Within DFT-HSE06, substitutional O on the F site (O<sub>F</sub>) (next to 1 Co and 2 Mg) in MgCoF<sub>4</sub> (Cmmm) (+1% equibiaxial strain parallel to (001), a {001} plane of the underlying tetragonal lattice, O doping level 12.5%) (remark: doubtful: the result may have an error that comes from the set-up or the analysis) is found to have a largest spin moment on one atom of 2.871 μB.
Within DFT-r2SCAN, MgCdZn<sub>4</sub>Te<sub>6</sub> (P3m1) is found to have a lattice constant a of 4.407 Å and a lattice constant c of 21.75 Å.
Within DFT-PBEsol, Sc8CN3 (R-3m) is found to have a density of states within about 0.4 eV of the Fermi level of 0.689 states/eV per atom.
Sr<sub>4</sub>GaBi (C2/c) was studied in DFT-PBEsol, where its volume equals 38.7 Å³ per atom.
V substituting for Cr in Cr2Rh (Fd-3m) (1 in 16) was studied in r²SCAN+rVV10, where its density of states within about 0.4 eV of the Fermi level equals 0.782 states/eV per atom.
Substitutional Cd on the In site (Cd<sub>In</sub>) in Mg<sub>2</sub>RuIn (P6<sub>3</sub>/mmc) (1 in every 8 substituted) was studied in MS-B86bl (remark: doubtful: it includes the strain energy of another functional's geometry), where its substitution energy equals 0.62 eV.
Within optB88-vdW, MgHfNi<sub>2</sub>Bi<sub>2</sub> (I-42d) (remark: doubtful: the gap is so narrow that the bands may be crossed or inverted) is found to have a calculated smallest direct gap of 0.115 eV.
A neutral vacant Ge site (Va<sub>Ge</sub>) (site 4 of 7) in SnGe<sub>7</sub>Se<sub>3</sub>Te<sub>5</sub> (Pm) (32-atom supercell, referenced to the pure elements) was studied in DFT-HSE06 (remark: doubtful: it includes the strain energy of another functional's geometry), where its formation energy equals 0.53 eV.